Computed values

Ca4Au2Ge (R-3m), (0001) surface, 16.5 Å film by HSE => workfunction 2.64 eV
RuCoCu, (10-10) film, about 9 Å thick, with Pd for the outermost Cu by GGA-PBEsol => workfunction 4.80 eV
TaW<sub>2</sub>S<sub>4</sub>Se<sub>2</sub>, tantalum-site vanadium in a sheet, substitution level 1/5 by TM (remark: doubtful) => workfunction 5.36 eV
(100) SrRu<sub>2</sub>SiP surface (I4mm, tetragonal), d<sub>slab</sub> = 8.2 Å by HSE => workfunction 3.78 eV